Calculated properties

CaIr2Sn7 (space group I4/mmm) | DFT (PBEsol) | density of states within about 0.2 eV of the Fermi energy: 0.434 states/eV per atom | arithmetic mean of the Voigt and Reuss shear moduli: 27.02 GPa | aggregate Young's modulus Y (VRH): 73.12 GPa | C11: 127.5 GPa | C12: 75.71 GPa | C13: 58.88 GPa